Computed values

formula & case & functional & remark & result \\
\hline
bare cubic TaN(100), distorted & reaction [C6H6N]* + Hf(NMe2)4 → NMe2* + [C6H6N]Hf(NMe2)3* (Hf(NMe2)4 = tetrakis(dimethylamido)hafnium) at a full inhibitor layer of aniline (bound by aniline → C6H6N* + ½ H2; 3.9 per nm²), less one molecule per cell,, 1.54 nm² cell & rev-vdW-DF2//r2SCAN+rVV10 & not checked against measurements; from a constrained structure, not a true saddle; its electronic state is in doubt; the ideal slab's distortion is peculiar to this cell; the true top may be higher & transition-state energy (relative to the separated reactants) 2.02 eV; activation barrier (from the adsorbed state) 2.85 eV \\
a-WO3 surface (4.1 OH nm⁻²) representing the native oxide of tungsten & reaction O-H* + MoO2Cl2 → O-MoO2Cl* + HCl at a full inhibitor layer of trimethoxy(propyl)silane (bound by Si(nPr)(OMe)3 + H* → SiC5H13O2* + CH4O; 2.0 per nm²), less one molecule per cell,, slab cell with a surface area of 1.46 nm² & optB88-vdW//r2SCAN+rVV10 & not checked against measurements; from a constrained structure, not a true saddle; one patch of a glass that a learned potential made & transition-state energy (relative to the separated reactants) -0.49 eV; activation barrier (from the adsorbed state) 0.43 eV; shift of the transition-state energy by the inhibitor (inhibited less uninhibited surface, each at its best site) -0.22 eV \\
hydroxyl-covered (-111) face of monoclinic-phase HfO2 with 2.3 singly coordinated and 2.3 bridging OH species per nm² & reaction O-[C3H9Si]* + MoCl5 → O-MoCl4* + [C3H9Si]Cl at a full inhibitor layer of (dimethylamino)trimethylsilane (bound by SiMe3(NMe2) + H* → SiC3H9* + C2H7N; 3.1 per nm²), less one molecule per cell,, slab cell with a surface area of 1.31 nm² & optB88-vdW//r2SCAN+rVV10 & not checked against measurements; other bonds change too; the reference layer relaxed to a lower form & transition-state energy (relative to the separated reactants) -0.46 eV; activation barrier (from the adsorbed state) 0.75 eV; reaction energy (from the separated reactants to the adsorbed products) -2.21 eV; reaction energy (from the separated reactants to the separated products) -1.76 eV \\
bare copper(111) & reaction HfCp(OMe)3 → Hf(C5H5)(OMe)2* + OMe* (HfCp(OMe)3 = (cyclopentadienyl)trimethoxohafnium) at a full inhibitor layer of acetylacetone (enol) (bound by Hacac → C5H7O2* + ½ H2; 2.7 per nm²), slab cell with a surface area of 1.48 nm² & r2SCAN+rVV10 & not checked against measurements; an unconfirmed saddle; the inhibitors move aside, over an unknown barrier & transition-state energy (relative to the separated reactants) -0.21 eV; activation barrier (from the adsorbed state) 0.44 eV; shift of the transition-state energy by the inhibitor (inhibited less uninhibited surface, each at its best site) 0.54 eV \\